Simulation summary

With DFT-HSE06, we obtain for the (010) surface plane of monoclinic PdTeSe in P2_1/m (7.8 Å slab) a calculated electronic band gap of 0.00 eV.
Calculations on a N atom occupying an O lattice site (site 1 of 4) in monoclinic CdZn6O7 in C2 (doped with 7.14% nitrogen) with DFT-HSE06 yield an a-axis lattice constant of 10.38 angstrom, a cell parameter along the b axis of 4.621 angstrom, a unit cell dimension c of 7.373 angstrom, an average bond length at the dopant site (4 nearest neighbors) of 2.052 angstrom and a lattice volume change on a per-atom basis of 0.311 %.
With DFT-PBEsol, we obtain for Mo substituting for Cr in V4CrMn3 in P4/mmm (1 in 4) an energy of substitution of 0.39 eV.
With DFT-r2SCAN, we obtain for Ge substituting for Ti (next to 10 Pd and 4 Ti) in Ti3Pd5 in P4/mmm (1 in 12) an energy of substitution of 1.13 eV.
With DFT-PBEsol, we obtain for a Br atom occupying a S lattice site (site 3 of 3) in a sheet of In2S3 (1 of 12 replaced) (remark: doubtful) a total spin moment per cell of 0.000 μ_B and a maximum atom-resolved spin moment of 0.000 μ_B.
Calculations on a sheet of Sc2Se3 in P-3m1 (3 layers) with SCAN+rVV10 yield a conduction band minimum below the vacuum level of 4.95 eV.
With DFT-HSE06, we obtain for the (010) surface plane of monoclinic Sn2Si5C in Cm (3.9 Å slab) an E_vac − E_VBM of 4.94 eV.
With DD-RSH-CAM, we obtain for tetragonal CaZrV2O8 in I-4m2 a calculated electronic band gap of 5.22 eV.
With DFT-HSE06, we obtain for the (110) surface of MnFeCoPd in P4mm (5.8 Å film) (remark: doubtful: the cells may be in different spin or electronic states, so their differences needn't come from the stated change) a density of states within about 0.2 eV of the Fermi energy of 0.322 states/eV per atom, a spin polarization ratio near the Fermi energy of -26.46 % and a maximum atom-resolved spin moment of 4.273 μ_B.
Calculations on the (10-10) surface plane of trigonal Ba3Se2Po in P-3m1 (4.1 Å slab) with DFT-HSE06 yield a calculated electronic band gap of 1.83 eV.
With DFT-r2SCAN, we obtain for the (11-20) surface plane of rhombohedral CuSiAsS in R3m (3.8 Å slab) a conduction band minimum below the vacuum level of 4.03 eV.
Calculations on a 2D form of rhombohedral Ca2SCl2 in R-3m (2L) with HSE06+D3 yield a calculated electronic band gap of 4.92 eV.
With HSEsol, we obtain for the (100) surface plane of orthorhombic Sn2GeSiO8 in Imm2 (9.7 Å slab) (remark: doubtful: it includes the strain energy of another functional's geometry) a surface energy σ of 1.12 J m-2.
With DFT-HSE06, we obtain for a S atom occupying a N lattice site (next to 3 V and 3 W) in hexagonal CrV2WN4 in P-6m2 (1 of 16 replaced) a density of states within about 0.4 eV of the Fermi energy of 0.402 states/eV per atom.
Calculations on BaSrNiPtPb6 in Amm2 with DFT (LDA) (remark: doubtful: it includes the strain energy of another functional's geometry) yield a formation energy from the elements of -0.38 eV/atom.
With DFT-PBEsol, we obtain for monoclinic PdSnSe4 in P2_1/c a density of states within about 0.4 eV of the Fermi energy of 0.437 states/eV per atom.
Calculations on trigonal CdHgSSe in P3m1 with SG4 yield an incompressibility of 55 GPa.
With r2SCAN+rVV10, we obtain for La5Co2Ge in Fmmm a density of states within about 0.4 eV of the Fermi energy of 0.862 states/eV per atom.
Calculations on the (100) surface of In2AlNP2 in Imm2 (9.4 Å film) with LAK yield a conduction band minimum below the vacuum level of 4.08 eV.
With DFT-HSE06, we obtain for a neutral vacancy on the Rh sublattice in tetragonal Ba3Rh2O7 in I4/mmm (pure-element reservoirs, 24-atom supercell) (remark: doubtful: it includes the strain energy of another functional's geometry) an E_form of 3.92 eV.
With r2SCAN+D3(BJ), we obtain for the (11-20) surface plane of rhombohedral RbLaSe2 in R-3m (17.6 Å slab) a conduction band minimum below the vacuum level of 2.11 eV.
With DFT-r2SCAN, we obtain for monoclinic CsRbNa4AsP in C2 a formation energy referenced to the Pmm2 phases of CsRbNa4As2 and CsRbNa4P2 of 0.256 meV atom⁻¹.
With DFT-HSE06, we obtain for Ag4Ga4Se3S5 in P1 a calculated electronic band gap of 2.04 eV.
With DFT-r2SCAN, we obtain for Pt substituting for Li in FrLiPo in P4/nmm (1 in 8) a calculated largest Eg near the Fermi energy of 0.236 eV and a calculated highest occupied to lowest unoccupied eigenvalue gap of 0.236 eV.